Calculated properties

Compound; System; Theory; Remark; ΔΦ (vacuum level shift, no band bending) [eV]
bare (111) surface of Cu2O; ordered monolayer of the alcohol C18H38O (R-OH → RO* + H*, R = octadecyl, H* on a surface anion), surface density 3.23 molecules per nm², 1 in each cell; r2SCAN+rVV10 on rev-vdW-DF2 geometries; "this kind of calculation missed its lab check; such changes were mostly too negative; a non-stoichiometric surface may be more stable; protons moved, so the layer isn't quite the equation's product; includes a rearrangement of the surface"; -1.96